When an O atom (bonded to 2 In and 2 Ga; 3.28 Å from the defect) at interstitial H (charge -1; as a hydroxyl; nearest metals Ga at 2.5 Å, Ga at 2.6 Å, Ga at 2.6 Å, In at 2.8 Å and In at 2.8 Å) in a-In–Ga–Zn–O with cation ratio In:Ga:Zn = 3:2:1 is calculated with r²SCAN (remark: such values missed their lab check; a learned potential made the glass; it may ionize in a larger cell; metals trap two of the electrons, and in HSE06 such forms are almost never as stable as charge +1; includes a lasting rearrangement of the glass), the ¹⁷O C_Q is 2.89 MHz and the quadrupolar asymmetry parameter η$_Q$ is 0.38.
When the $\mathrm{Ti_{Zr}}$–$\mathrm{O_{i}}$ center in baddeleyite (zirconia) (charge -1, spin 1/2, about C1 symmetry, nucleus: O with 3 Zr at 2.05 to 2.18 Å, 2.53 Å from the atom with the most spin) is calculated with HSE (remark: this charge is never the stable one), the ¹⁷O isotropic hyperfine coupling constant is -7.63 MHz, the anisotropic ¹⁷O hyperfine coupling constant b (A∥ = a + 2b) is -5.80 MHz, the Voronoi spin population of the atom is 0.032 electrons, the PAW-sphere s spin population of the atom is 0.001 electrons and the N$_p$↑ − N$_p$↓ in the atom's PAW sphere is 0.028 electrons.
We ran RPBE//rev-vdW-DF2 on the reaction MoCl4* + B* → MoCl3* + BCl* on Mo(321) precovered with 16.2 B per nm² (1.11 nm² cell) (remark: the search may have missed a lower arrangement of the layer; only an estimate, as no saddle converged) and found that its coverage-induced shift of the transition-state energy from its clean-surface value, both relative to the gas phase is 1.75 eV.
We ran r2SCAN+rVV10 on the reaction Zr* + 4 F* + 3 HCOOH(g) → Zr vacancy + ZrF(HCOO)3(g) + 3 HF(g) at a top Zr atom (originally bonded to 6 F; already out on the surface, 6.4 Å from its lattice site) on ZrO$_2$($\bar{1}$11) (monoclinic, fluorinated surface, 18.0 F/nm²) (1.33 nm² cell of a rebuilt version of the surface) (remark: this method missed its lab check on which materials etch; the surface has many rebuilt forms, and lower ones may exist; the surface is metastable, as it has a lower form) and found that its overall reaction energy per removed atom is 3.02 eV.
When an O atom (bonded to 3 Zn; 2.95 Å from the defect) at an O vacancy holding one H (charge +1; as H on metal; the missing O was bonded to 1 Ga and 3 Zn; nearest metals Zn at 1.7 Å, Zn at 2.3 Å, Zn at 2.5 Å, Zn at 2.6 Å and Ga at 3.3 Å) in Ga-Zn-O in the amorphous phase (Ga:Zn at. ratio 1:2) is calculated with r²SCAN (remark: not checked against measurements; a learned potential made the glass; includes a lasting rearrangement of the glass; without the cell's charged background, about 0.2 eV higher per unit of positive charge; with the core hole its sign may differ), the initial-state chemical shift of the O 1s binding energy from its mean in the defect-free film is -0.40 eV and the initial-state oxygen 1s core-electron binding energy minus that of the same atom without the defect is 0.09 eV.
We ran GGA-PBEsol on the band of the O-H stretch of OH bonded to Hf (one mode per cell) at the reacting site after the step O-HfI3* + H2O → O-HfI2(OH)* + HI (earlier: HfI4 binds at O-H and loses I as HI) on α-cristobalite SiO2(101) with 4.9 single silanols per nm² (1.6 nm² cell) (remark: not checked against measurements; the product may have lower forms) and found that its surface-normal component of the infrared intensity per cell is 14 km/mol.
We ran RPBE on rescaled r2SCAN geometries on the $\mathrm{He_{i}}$ defect in Pd$_2$Si (palladium silicide) [P$\bar{6}$2m] (energetically preferred site, He surrounded by 9 Pd and 2 Si, off-site Si host atoms, with respect to gas-phase He) (remark: not checked against measurements) and found that its E$_{sol}$ (no ZPE) is 2.26 eV and its solution energy with zero-point vibrational energy (ZPVE) evaluated at the r2SCAN level is 2.34 eV.
When the reaction Rh(acac)(cod)* + O* → Rh(CH3C(O)CHC(CH2)O)(cod)* + OH* on Rh(211) (acac: acetylacetonate, cod: 1,5-cyclooctadiene) is calculated with harmonic transition-state theory on rev-vdW-DF2 (remark: this method missed its lab check on barriers; the barrier may be too low, as DFT didn't follow the whole path; the barrier may be far too high, as the path may not begin at the reactant's lowest pose), the log10 of the forward reaction rate per site in s⁻¹ at unit coverages and 200 °C is 2.0, the log10 of the forward reaction rate per site in s⁻¹ at unit coverages and 300 °C is 3.8, the log10 of the forward reaction rate per site in s⁻¹ at unit coverages and 400 °C is 5.1 and the 300 °C reverse rate constant per site at unit coverages, log10(k/s⁻¹) is -1.3.
We ran r2SCAN+rVV10 on one Cl atom on free-standing graphene with a single C vacancy whose 3 rim atoms are replaced by N (where it lands) and found that its harmonic wavenumber ν̃ of the highest-frequency guest mode (rigid membrane) is 263 cm⁻¹, its 2nd highest harmonic vibrational frequency of the guest (sheet fixed) is 136 cm⁻¹ and its 3rd highest guest harmonic frequency in the rigid-membrane approximation is 131 cm⁻¹.
We ran r2SCAN+rVV10 on antipolar orthorhombic (Pbca) Hf0.5Zr0.5O2 with Sr on 3.12% of the cation sites and compensating vacancies on 1.56% of the O sites (clamped to the polar phase's (111) plane at -3% biaxial strain, in its own lowest orientation, one quasi-random Zr16Hf15SrO63 cell) and found that its average effective coordination number of Sr is 6.0, its average bond length of Sr is 2.437 Å, its average effective coordination number of Hf is 6.7, its average bond length of Hf is 2.107 Å, its average effective coordination number of Zr is 6.7 and its average bond length of Zr is 2.127 Å.
We ran TASK on Ga vacancy near the pseudomorphic Al$_{0.25}$Ga$_{0.75}$N/GaN(0001) interface (depth 1.0 Å in GaN, interface 1 = Ga-polar (0001) GaN meeting Al$_{0.25}$Ga$_{0.75}$N, 4 N nearest neighbours) (remark: one site in one model; the defect moves or rebonds away from this site; the same calculation in HSE06 missed its lab check) and found that its Fermi level position above the GaN VBM where the stable charge state changes between +3 and 0 is 0.03 eV.
We ran r²SCAN on the $\mathrm{La_{Al}}$ defect in InAl$_3$P$_4$ [P$\bar{4}$3m] (ordered phase of the alloy) and found that its Bader charge of the La atom in charge state +1 is 1.72 e and its Bader charge of the La atom in charge state 0 is 1.71 e.
When a Ga atom (bonded to 5 O at 1.83 to 2.01 Å) in non-crystalline Ga$_2$O$_3$ (melt-quench model no. 5, without defects) is calculated with r²SCAN (remark: such values missed their lab check; a learned potential made the glass), the nuclear quadrupole coupling constant C_Q of ⁷¹Ga is -8.4 MHz and the quadrupolar asymmetry parameter η$_Q$ is 0.58.
When the elementary reaction cyclo[CH$_2$CH$_2$CH$_2$CH$_2$CH$_2$]_ads → cyclo[CH$_2$CH$_2$CH$_2$CH$_2$CH]_ads + H_ads over Al-terminated D023-type ZrAl$_3$(110) is calculated with optB88-vdW//rev-vdW-DF2 (remark: not checked against measurements), the ΔE$_{rxn}$ (species adsorbed separately) is 0.19 eV.
When the transition state of the gas-phase protolysis Pt(CH3)2(CO)2 + CH3OH → Pt(CH3O)(CH3)(CO)2 + CH4 (singlet path) is calculated with ωB97X-D3(BJ), the magnitude of the imaginary wavenumber is 1433 cm⁻¹ and the Hirshfeld charge of the first reactant fragment is 0.20 e.
When the reaction Zn(OH)* + F* + H2O(g) → Zn(OH)2* + HF(g) at a top Zn atom (originally bonded to 5 F) on ZnF$_2$ (110) (1.65 nm² slab cell) is calculated with HSE06-D3(BJ)//r2SCAN+rVV10 (remark: not checked against measurements), the ΔE of ligand uptake is 0.10 eV.